N$_2$H$_4$ on clean Ge(100)-p(2×2) with buckled dimers, coverage 0.78 per nm², intact
functional: r2SCAN+rVV10
shortest bond from adsorbate N to surface Ge: 2.09 Å
largest Δd(N-N) on adsorption: 0.019 Å
largest change in N–H bond distance upon adsorption: 0.009 Å